Within r²SCAN, Sr4Nb5O15 in C2/m is found to have a crystal density of 5.45 g/cc, a signed distance to the hull of all other phases (positive above) of 1 meV per atom, a cohesive energy of the solid of 6.54 eV/atom and a D(E_F) of 0.21 per eV per atom.

GaAsO3 in C2/c was studied in r2SCAN+rVV10, where its crystal density equals 5.13 g/cc, its signed distance to the hull of all other phases (positive above) equals 77 meV per atom and its cohesive energy of the solid equals 4.57 eV/atom.

Mg2Sn3Se6S2 in P213 was studied in r2SCAN+rVV10, where its crystal density equals 4.81 g/cc, its signed distance to the hull of all other phases (positive above) equals 80 meV per atom and its cohesive energy of the solid equals 3.55 eV/atom.

Within r2SCAN+U, NiTi2O6 in P42/mnm is found to have a crystal density of 4.69 g/cc, a signed distance to the hull of all other phases (positive above) of 132 meV per atom and a D(E_F) of 0.01 per eV per atom.

Ca12HgPb3Sn4As6Se10 in P-3m1 was studied in r2SCAN+rVV10, where its crystal density equals 5.24 g/cc, its signed distance to the hull of all other phases (positive above) equals 29 meV per atom, its cohesive energy of the solid equals 4.13 eV/atom and its D(E_F) equals 0.04 per eV per atom.

Within r2SCAN+rVV10, Si2SeS3 in Cccm is found to have a crystal density of 2.54 g/cc, a signed distance to the hull of all other phases (positive above) of 15 meV per atom and a cohesive energy of the solid of 4.26 eV/atom.

Within r²SCAN, ZrGe3 in Cmcm is found to have a crystal density of 6.97 g/cc, a signed distance to the hull of all other phases (positive above) of 98 meV per atom, a cohesive energy of the solid of 4.70 eV/atom and a D(E_F) of 0.26 per eV per atom.

NaTi4W18Bi4 in P4/mmm was studied in r²SCAN, where its crystal density equals 14.17 g/cc, its signed distance to the hull of all other phases (positive above) equals 66 meV per atom, its cohesive energy of the solid equals 6.44 eV/atom and its D(E_F) equals 0.40 per eV per atom.

Within r²SCAN, Tc8Pt32C in R-3m (nonmagnetic calculation) is found to have a crystal density of 19.19 g/cc, a cohesive energy of the solid of 5.89 eV/atom and a D(E_F) of 1.366 per eV per atom.

Within r2SCAN+rVV10, Ba3H2Si2O6 in Pmn21 is found to have a crystal density of 4.21 g/cc, a signed distance to the hull of all other phases (positive above) of 112 meV per atom and a cohesive energy of the solid of 5.52 eV/atom.

Within r²SCAN, CuFe2O4 in P4122 is found to have a crystal density of 5.44 g/cc, a signed distance to the hull of all other phases (positive above) of 32 meV per atom and a cohesive energy of the solid of 4.91 eV/atom. As measured, CuFe2O4 (tetragonal spinel, I41/amd) has a density of 5.389 g/cm³ (powder, 298 K, X-ray diffraction).

Within r2SCAN+rVV10, RbPO3 in Cmcm is found to have a crystal density of 3.04 g/cc, a signed distance to the hull of all other phases (positive above) of 80 meV per atom and a cohesive energy of the solid of 4.97 eV/atom.

K2AgVSe4 in Fddd was studied in r2SCAN+rVV10, where its crystal density equals 4.01 g/cc and its cohesive energy of the solid equals 3.55 eV/atom.

ordered InSb0.5P0.5 in I-42d was studied in r2SCAN+rVV10, where its crystal density equals 5.34 g/cc, its signed distance to the hull of all other phases (positive above) equals 24 meV per atom and its cohesive energy of the solid equals 3.15 eV/atom.

Within r2SCAN+rVV10, Sc3RuBr4 in I4/m is found to have a crystal density of 4.06 g/cc, a signed distance to the hull of all other phases (positive above) of 58 meV per atom, a cohesive energy of the solid of 4.61 eV/atom and a D(E_F) of 0.33 per eV per atom.

BiCdO2Cl in P4mm was studied in r2SCAN+rVV10, where its crystal density equals 6.46 g/cc and its cohesive energy of the solid equals 3.58 eV/atom.

Within r²SCAN, Ti3Ge in I4/mmm is found to have a crystal density of 5.55 g/cc, a signed distance to the hull of all other phases (positive above) of 82 meV per atom, a cohesive energy of the solid of 4.90 eV/atom and a D(E_F) of 0.68 per eV per atom.

Within r²SCAN, V9Hg2B16 in Immm is found to have a crystal density of 7.07 g/cc, a signed distance to the hull of all other phases (positive above) of 85 meV per atom, a cohesive energy of the solid of 5.92 eV/atom and a D(E_F) of 0.41 per eV per atom.

NaMg8Hg22RuSe32 in Cmm2 was studied in r2SCAN+rVV10, where its crystal density equals 6.72 g/cc, its signed distance to the hull of all other phases (positive above) equals 85 meV per atom and its cohesive energy of the solid equals 2.47 eV/atom.

Within r²SCAN, Hf8Cu5Pb2 in I4/mmm is found to have a crystal density of 12.54 g/cc, a signed distance to the hull of all other phases (positive above) of 67 meV per atom, a cohesive energy of the solid of 5.18 eV/atom and a D(E_F) of 0.40 per eV per atom.

HgCdP4 in Pc was studied in r2SCAN+rVV10, where its crystal density equals 5.26 g/cc, its signed distance to the hull of all other phases (positive above) equals 39 meV per atom and its cohesive energy of the solid equals 2.78 eV/atom.

Within r²SCAN, ReRu2Ir in Cmcm is found to have a crystal density of 17.36 g/cc, a signed distance to the hull of all other phases (positive above) of -28 meV per atom, a cohesive energy of the solid of 7.01 eV/atom and a D(E_F) of 0.51 per eV per atom.

ReRuOs2 in Cmcm was studied in r²SCAN, where its crystal density equals 19.78 g/cc, its signed distance to the hull of all other phases (positive above) equals -6 meV per atom, its cohesive energy of the solid equals 7.62 eV/atom and its D(E_F) equals 0.55 per eV per atom.

Within r2SCAN+U+rVV10, triclinic CuWO4 in P-1 is found to have a crystal density of 7.89 g/cc and a signed distance to the hull of all other phases (positive above) of -6 meV per atom. Experimentally, it has a density of 7.5 g/cm³ (298 K).

epsilon-InSe was studied in r2SCAN+rVV10, where its crystal density equals 5.47 g/cc, its signed distance to the hull of all other phases (positive above) equals -42 meV per atom and its cohesive energy of the solid equals 3.33 eV/atom. Measurements on InSe (rhombohedral, R3m) find a density of 5.59 g/cm³.

Sr3Bi2O in Cmcm was studied in r2SCAN+rVV10, where its crystal density equals 6.31 g/cc, its signed distance to the hull of all other phases (positive above) equals 40 meV per atom, its cohesive energy of the solid equals 3.95 eV/atom and its D(E_F) equals 0.15 per eV per atom.

Within r²SCAN, LaW4B4 in P42/n is found to have a crystal density of 12.17 g/cc, a signed distance to the hull of all other phases (positive above) of 124 meV per atom, a cohesive energy of the solid of 6.96 eV/atom and a D(E_F) of 0.51 per eV per atom.

Within r2SCAN+rVV10, CuHg2InSe4 in Cm is found to have a crystal density of 7.03 g/cc, a signed distance to the hull of all other phases (positive above) of 32 meV per atom, a cohesive energy of the solid of 2.75 eV/atom and a D(E_F) of 0.01 per eV per atom.

Li10Be3O8 in P2/c was studied in r²SCAN, where its crystal density equals 2.11 g/cc, its signed distance to the hull of all other phases (positive above) equals 19 meV per atom and its cohesive energy of the solid equals 4.63 eV/atom.

ordered In0.5Al0.5N in Pna21 was studied in r2SCAN+rVV10, where its crystal density equals 5.58 g/cc, its signed distance to the hull of all other phases (positive above) equals 10 meV per atom and its cohesive energy of the solid equals 4.90 eV/atom.

BaMg2As2 in I4/mmm was studied in r²SCAN, where its crystal density equals 4.32 g/cc, its signed distance to the hull of all other phases (positive above) equals 33 meV per atom and its cohesive energy of the solid equals 3.36 eV/atom.

Hg11Cd15Te20Se6 in R3m was studied in r2SCAN+rVV10, where its crystal density equals 6.48 g/cc, its signed distance to the hull of all other phases (positive above) equals 39 meV per atom and its cohesive energy of the solid equals 2.19 eV/atom.